Computed values

crystal & space group & method & volume [Å³ per atom] \\
\hline
C7H16N2O & P21212 & r2SCAN+rVV10 & 7.9 \\